Computed values

formula	symmetry	case	method	remark	result
wurtzite gallium(III) nitride	-	(B(Ga) + F(N)) complex, charge 0, C3v symmetry, local vibrational mode: the 5th highest of 5, in a phonon gap	DFT-r2SCAN	-	kinetic energy distribution (KED) fraction for the F atom in the defect 0.54; kinetic energy distribution (KED) fraction for the B atom in the defect 0.12; fraction of the mode's kinetic energy on one N atom 1.62 Å from the defect B atom 0.05; mode kinetic energy fraction on N at 1.61 Å from the defect B atom (higher value of 2 such neighbors) 0.05; kinetic energy distribution (KED) fraction for the more weakly contributing of 2 N atoms located 1.61 Å from the defect B 0.05; polar angle θ of the displacement relative to c (defect F) 0 degrees
low quartz (silicon dioxide)	-	(B(Si) + F(i)) complex, charge -1, C1 symmetry, local vibrational mode: the 4th highest of 4, in a phonon gap	DFT-r2SCAN	may lie within the host's longitudinal optical band	modal KE fraction (nearby Si, higher value of 2) 0.26; fraction of the mode's kinetic energy on one O atom 1.37 Å from the defect B atom 0.20; kinetic energy distribution (KED) fraction for the B atom in the defect 0.18; normalised kinetic energy distribution (KED) weight of the Si atom contributing less to the mode out of 2 nearby 0.15; fraction of the mode's kinetic energy on one O atom 1.36 Å from the defect B atom 0.12
sapphire (aluminium oxide)	-	(Ca(Al) + H(i)) complex, charge +1, C1 symmetry, local vibrational mode: the highest of 3, mainly a stretch of O-H	DFT-r2SCAN	-	kinetic energy distribution (KED) fraction for the H atom in the defect 0.94; fraction of the mode's kinetic energy on one O atom 0.99 Å from the defect H atom 0.06; polar angle θ of the displacement relative to c (defect H) 38 degrees
monoclinic HfO2	P21/c	interstitial N, charge +2, C1 symmetry, local vibrational mode: the highest of 2	DFT-r2SCAN	-	kinetic energy distribution (KED) fraction for the N atom in the defect 0.63; fraction of the mode's kinetic energy on one O atom 1.36 Å from the defect N atom 0.23; fraction of the mode's kinetic energy on one O atom 1.38 Å from the defect N atom 0.14
wurtzite zinc(II) oxide	P6_3mc	(Ag(Zn) + H(i)) complex, charge 0, Cs symmetry, local vibrational mode: the highest of 4, mainly a stretch of O-H	DFT-r2SCAN	-	kinetic energy distribution (KED) fraction for the H atom in the defect 0.94; fraction of the mode's kinetic energy on one O atom 0.98 Å from the defect H atom 0.06; polar angle θ of the displacement relative to c (defect H) 73 degrees
4H-silicon carbide	P6_3mc	(N(C) + P(C)) complex, 4H polytype, charge 0, Cs symmetry, local vibrational mode: the only one, in a phonon gap	DFT-r2SCAN	-	kinetic energy distribution (KED) fraction for the N atom in the defect 0.44; modal KE fraction (nearby C, higher value of 2) 0.10; normalised kinetic energy distribution (KED) weight of the C atom contributing less to the mode out of 2 nearby 0.09; squared amplitude of the normalised mass-weighted eigenvector on a Si atom 1.82 Å from the defect N, larger of 2 such values 0.09; lower of the kinetic energy distribution (KED) fractions for the 2 silicon atoms 1.82 Å from the defect's nitrogen 0.09; polar angle θ of the displacement relative to c (defect N) 89 degrees
diamond cubic silicon	-	(C(i) + O(i)) complex, charge 0, Cs symmetry, local vibrational mode: the 5th highest of 5	DFT-r2SCAN	-	squared amplitude of the normalised mass-weighted eigenvector on a Si atom 1.78 Å from the defect C, larger of 2 such values 0.20; lower of the kinetic energy distribution (KED) fractions for the 2 silicon atoms 1.78 Å from the defect's carbon 0.20; kinetic energy distribution (KED) fraction for the O atom in the defect 0.19; squared amplitude of the normalized mass-weighted eigenvector on a Si atom 1.75 Å from the defect O 0.14; squared amplitude of the normalized mass-weighted eigenvector on a Si atom 1.76 Å from the defect C 0.09
β-silicon nitride	P6_3/m	(C(Si) + H(i)) complex, charge -1, Cs symmetry, local vibrational mode: the 2nd highest of 4 found about its light atoms, a bend or wag of H across its bond to C	DFT-r2SCAN	the defect has a further local mode, which wasn't calculated	kinetic energy distribution (KED) fraction for the H atom in the defect 0.92; kinetic energy distribution (KED) fraction for the C atom in the defect 0.03; fraction of the mode's kinetic energy on one N atom 1.48 Å from the defect C atom 0.03; polar angle θ of the displacement relative to c (defect H) 90 degrees
HZO	Pc	(Al(Zr) + H(i)) complex, polar orthorhombic phase, Hf and Zr in alternate (001) planes, charge 0, C1 symmetry, local vibrational mode: the highest of 2 found about its light atoms, mainly a stretch of O-H	DFT-r2SCAN	further local modes may be missing	kinetic energy distribution (KED) fraction for the H atom in the defect 0.94; fraction of the mode's kinetic energy on one O atom 0.98 Å from the defect H atom 0.06
monoclinic zirconium oxide	P2_1/c	(Si(Zr) + H(i)) complex, charge +1, C1 symmetry, local vibrational mode: the 2nd highest of 6, a bend or wag of H across its bond to O	DFT-r2SCAN	-	kinetic energy distribution (KED) fraction for the H atom in the defect 0.94; fraction of the mode's kinetic energy on one O atom 0.99 Å from the defect H atom 0.03